Computed values

Q: What does r²SCAN+D3(BJ)-ATM give for NaAlSe<sub>2</sub> (I4/mcm, #140)?
A: The E<sub>form</sub> is -1.21 eV per atom.

Task: estimate the r²SCAN+D3(BJ) result for a sheet of Ti2SbTe2 (R-3m) (1 layer).
Answer: E<sub>form</sub> -0.59 eV per atom

Q: What does r²SCAN+D3(BJ) give for MgCuAgI4 (I-4) (remark: doubtful: it includes the strain energy of another functional's geometry)?
A: The E<sub>form</sub> is -0.81 eV per atom.

Q: What does r2SCAN give for hexagonal cuprous phosphide?
A: The E<sub>form</sub> is -0.04 eV per atom.
When Cu3P (P63cm) is measured, the formation enthalpy is -152.3 kJ/mol (298 K).

Task: estimate the r²SCAN+D3(BJ)-ATM result for V<sub>3</sub>Mo<sub>2</sub>Ru (Cmmm, #65).
Answer: E<sub>form</sub> -0.25 eV per atom

Task: estimate the PBEsol result for Sr<sub>8</sub>MgIn<sub>2</sub> (Immm, #71).
Answer: E<sub>form</sub> -0.16 eV per atom

Q: What does PBEsol give for ZnHg<sub>3</sub>Te<sub>4</sub> (P-43m, #215)?
A: The E<sub>form</sub> is -0.22 eV per atom.

Q: What does r2SCAN give for LaScNiS<sub>3</sub> (P2<sub>1</sub>/m, #11)?
A: The E<sub>form</sub> is -1.94 eV per atom.

Task: estimate the r2SCAN result for a 2D form of monoclinic Mo4ReS9Te (Cm, #8) (1-layer-thick film) (remark: doubtful: it includes the strain energy of another functional's geometry).
Answer: E<sub>form</sub> -0.78 eV per atom

Q: What does MACE-MPA-0 (machine-learned potential) give for BaInAgSSe<sub>2</sub> (Cmcm, #63)?
A: The E<sub>form</sub> is -0.90 eV per atom.

Q: What does vdW-DF2 give for FeNiZn<sub>2</sub> (P4/mmm, #123) (remark: doubtful: it includes the strain energy of another functional's geometry)?
A: The E<sub>form</sub> is 0.01 eV per atom.

Task: estimate the r2SCAN result for Ca4Ga8Sn3Ge (I4/mmm).
Answer: E<sub>form</sub> -0.29 eV per atom

Q: What does r²SCAN+D3(BJ) give for Al<sub>3</sub>In<sub>5</sub>O<sub>12</sub> (Imm2, #44) (remark: doubtful: it includes the strain energy of another functional's geometry)?
A: The E<sub>form</sub> is -2.19 eV per atom.

Q: What does SevenNet-l3i5 (machine-learned potential) give for BaGdO<sub>2</sub> (R-3m, #166)?
A: The E<sub>form</sub> is -2.67 eV per atom.

Q: What does BLYP give for Ba<sub>2</sub>Cu<sub>4</sub>Zn<sub>5</sub> (C2/m, #12) (remark: doubtful: it includes the strain energy of another functional's geometry)?
A: The E<sub>form</sub> is -0.16 eV per atom.

Task: estimate the HSE06 result for B4P2AsSb (Cm).
Answer: E<sub>form</sub> -0.12 eV per atom

Q: What does BLYP give for YRh<sub>2</sub>Ga<sub>2</sub> (P4/nmm, #129) (remark: doubtful: it includes the strain energy of another functional's geometry)?
A: The E<sub>form</sub> is -0.76 eV per atom.

Q: What does r²SCAN+D3(BJ)-ATM give for NaBC (P6<sub>3</sub>/mmc, #194)?
A: The E<sub>form</sub> is -0.17 eV per atom.

Task: estimate the PBEsol result for TiMo<sub>2</sub>RuN<sub>4</sub> (P-3m1, #164).
Answer: E<sub>form</sub> -0.62 eV per atom

Task: estimate the HSE06 result for RhNiSi4 (R-3m) (remark: doubtful: it includes the strain energy of another functional's geometry).
Answer: E<sub>form</sub> -0.50 eV per atom

Q: What does PBEsol give for Mg3ZnO4 (Imm2)?
A: The E<sub>form</sub> is -2.38 eV per atom.

Q: What does r²SCAN+D3(BJ) give for ScMoO<sub>4</sub>F (C2/m, #12) (remark: doubtful: it relaxed to a cell whose proportions differ from the given one's by over 8%)?
A: The E<sub>form</sub> is -2.95 eV per atom.

Task: estimate the r²SCAN+rVV10 result for a sheet of Sn4Ge4Se5Te3 (Pm) (1 layer).
Answer: E<sub>form</sub> -0.17 eV per atom

Task: estimate the PBEsol result for Hf<sub>4</sub>Co<sub>2</sub>SnSb (P-1, #2).
Answer: E<sub>form</sub> -0.46 eV per atom

Task: estimate the vdW-DF3-opt1 result for Cs<sub>4</sub>AsP<sub>5</sub> (Cm, #8).
Answer: E<sub>form</sub> -0.53 eV per atom

Q: What does WC give for YCuP (I4<sub>1</sub>md, #109) (remark: doubtful: it includes the strain energy of another functional's geometry)?
A: The E<sub>form</sub> is -1.09 eV per atom.

Q: What does PBEsol give for Sc<sub>2</sub>Pt<sub>2</sub>Ga<sub>3</sub>Al (Cm, #8)?
A: The E<sub>form</sub> is -0.94 eV per atom.

Q: What does HSE06 give for BaPtIn<sub>2</sub> (Cmcm, #63) (remark: doubtful: it includes the strain energy of another functional's geometry)?
A: The E<sub>form</sub> is -0.77 eV per atom.

Task: estimate the PBEsol result for Bi<sub>2</sub>S<sub>3</sub>O<sub>12</sub> (C2/c, #15).
Answer: E<sub>form</sub> -1.47 eV per atom
Measurements on Bi2S3O12 (phase not stated) find a formation enthalpy of -1.5512 eV/atom (298 K).

Task: estimate the MS-B86bl result for Na<sub>3</sub>SmBr<sub>6</sub> (R-3, #148) (remark: doubtful: it includes the strain energy of another functional's geometry).
Answer: E<sub>form</sub> -1.66 eV per atom

Q: What does PBEsol give for Sr<sub>4</sub>Zn (I4/m, #87)?
A: The E<sub>form</sub> is -0.04 eV per atom.

Q: What does AM05 give for Sr<sub>3</sub>In<sub>3</sub>SnGe<sub>2</sub>H<sub>3</sub> (R3, #146)?
A: The E<sub>form</sub> is -0.37 eV per atom.